Computed values

According to HSE06 ΔSCF on r2SCAN+rVV10 geometries, a surface Hf atom (bonded to 6 O and H; 1.6 Å below the adsorbate-free surface's top heavy atom; one of 2 alike) beside intact adsorbed SiH4 on surface-hydroxylated m-HfO₂(-111) (2.3 OH_t and 2.3 OH_br per nm²) (0.76 nm⁻² coverage) (remark: its lab check passed, but had no case like this; its calibration, in a metal, may not carry over; less sure for a transition metal in a compound) has a Hf 4f7/2 binding energy (referenced to the vacuum level of the adsorbate-free surface, calibrated to one measured line) of 21.37 eV.

According to HSE06 ΔSCF on r2SCAN+rVV10 geometries, a Hf atom (in C7H20HfN3; bonded to 3 N, and to 2 O of the surface) of the adsorbed product of the step O-Hf(NEtMe)3* + MeNH2 → O-Hf(NHMe)(NEtMe)2* + HNEtMe (earlier: Hf(NEtMe)4 binds at O-H and loses NEtMe as HNEtMe) on α-cristobalite SiO2(101) with 4.9 single silanols per nm² (coverage 0.61 per nm²) (remark: its lab check passed, but had no case like this; its calibration, in a metal, may not carry over; the product may have lower forms; less sure for a transition metal in a compound) has a Hf 4f7/2 binding energy (referenced to the vacuum level of the adsorbate-free surface, calibrated to one measured line) of 20.99 eV.